First-principles data

* SnIr2S5 in P2/m, (001) surface, ending in S over Sn: r2SCAN+rVV10 cleavage energy 19.6 meV/Å², tensile surface stress averaged over directions 0.2 N/m
* C14H18Cu2N2O14(01-1) slab in P-1, triclinic, top layer H (out of HO), then HO, 2 H, 2 H, O (out of HO) and H: r2SCAN+rVV10 cleavage energy 28.8 meV/Å², tensile surface stress averaged over directions 0.2 N/m
* Bi2SrSe4(0001) slab in R-3m, rhombohedral, top layer Se, then Bi: r2SCAN+rVV10 cleavage energy 18.3 meV/Å², tensile surface stress averaged over directions 0.2 N/m
* skippenite (Bi2TeSe2) in R-3m, (0001) surface, ending in Se over Bi: r2SCAN+rVV10 cleavage energy 19.3 meV/Å², tensile surface stress averaged over directions 0.2 N/m